{"compound": "Cr3Al4", "space_group": "I4/mmm", "system": "-1.6% biaxial strain in the (001) plane", "method": "SCAN", "magnetic moment per atom [μB/atom]": 0.30}
{"compound": "Br2 Cl4 Cs1 Mn1 Rb1", "space_group": "I4̄m2", "system": "using the CsKMnCl₄Br₂ cell parameters", "method": "revTPSS", "magnetic moment per atom [μB/atom]": 0.33}